First-principles data

We ran PW91 on Li2MgAg3 (P-3m1) (remark: doubtful: it includes the strain energy of another functional's geometry) and found that its ΔE<sub>mix</sub> vs. Pm-3m MgAg and Pm-3m LiAg is -0.640 meV/atom.